β-Si$_3$N$_4$(0001) (NH$_2$: 6.0 nm⁻², NH: 6.0 nm⁻²), etch step (*N)TiF3 + HCl(g) → *NH + TiClF3(g) (HCl breaking the last Ti-N back bond; once the site has reacted with 2 HF; Ti in place of the reacting Si atom; the site also has a dative bond to *NH; the site also has a dative bond to *NH2), 1.50 nm² slab model by r²SCAN+rVV10 (remark: the reference surface relaxed to a lower form; charges from the smooth valence density) -> Bader charge of the reacting Ti atom at the transition state 2.33 e, Bader charge of the reacting Cl atom at the transition state -0.40 e, Bader charge of the reacting H atom at the transition state 0.39 e